We ran TASK on O vacancy with added S near the amorphous ZrO2/amorphous Al2O3 interface (0.1 Å into the amorphous Al2O3 from interface 1) (remark: one site in one model; shallow levels aren't counted; the passivant doesn't stay bonded at the defect; includes a wider rearrangement of the stack; a more oxidized form may be more stable) and found that its stable charge state q at E_F = E_V (amorphous ZrO2) is 6 e and its q at E_F = E_CBM of amorphous ZrO2 is 0.00 e.